SrHfO$_3$ in Cmcm / r²SCAN+rVV10 / heat of formation: -3.71 eV per atom; vs measured: SrHfO3 (monoclinic): formation enthalpy = -1827 kJ/mol, or -3.787 eV/atom